With r²SCAN, we obtain for the (303̄4) twin boundary in WC-type MoP (remark: not checked against measurements) a work of separation of 3.16 J m-2.
Calculations on anatase TiO2 with 4 Ga for Ti and 2 O vacancies in 8 formula units (lowest arrangement found, stress-free, space group P1, the ideal anatase cell's axes a ≤ b, single domain at 0 K and fixed strain) with PBEsol (remark: the same calculation in r2SCAN+rVV10 missed its lab check; the anatase cell is probably only metastable; the anatase cell is partly reconstructed) yield an εr along b between E = −1 and +1 MV/cm of 23.3, an electric-field-induced polarisation at 1 MV/cm along the stiffer of +b and −b of 1.97 μC/cm2, a Wst (1 MV/cm, E ∥ b, stiffer sense) of 0.98 J/cm³, an electric-field-induced polarisation under 1 MV/cm in the more polarisable sense of the b axis of 1.98 μC/cm2 and an energy storage density at 1 MV/cm along b, in the softer direction of 0.99 J/cm³.